{"formula": "MgZn5S3Se3", "sg": "P3m1", "xc": "PET-MAD-S 1.6 (machine-learned potential)", "E_form [eV/atom]": -1.0}
{"formula": "Ba1 O6 Sr1 Zr2", "sg": "Amm2", "case": "relaxed from orthorhombic Amm2", "xc": "MACE-MPA-0 (machine-learned potential)", "lowest zone-centre optic mode frequency (negative when imaginary) [cm⁻¹]": -38.89}